First-principles data

TaWMo₂S₈ (space group #156) by LAK (remark: doubtful: it includes the strain energy of another functional's geometry) => formation enthalpy -0.98 eV/atom